| crystal | symmetry | functional | formation energy with respect to competing phases [meV/atom] |
|---|---|---|---|
| RbK2As7 | P-1 | r²SCAN+rVV10 | 8 |
| Bi$_{2}$ClLaO$_{4}$ | #123 | PBE | -48 |